Simulation summary

## TaRu2Cu [Fm-3m]
r2SCAN results
E_form: -0.1 eV per atom

## strontium hafnate [Cmcm]
MACE-MPA-0 (machine-learned potential) results
remark: without LO-TO splitting
highest phonon wavenumber at q = 0 (without LO–TO splitting): 718 1/cm